Simulation summary

## V_O with added N near the a-Al$_{2}$O$_{3}$/a-InGaZnO$_{4}$ interface, at a depth of 1.5 Å in amorphous InGaZnO$_{4}$ from interface 1
HSE06 results
remark: one site in one model; a nearby site is lower; a lower state of another sort isn't counted; a lower structure may be missing; not checked against measurements
binding energy (positive if bound) relative to a free N atom (charge +2 before and after): 2.69 eV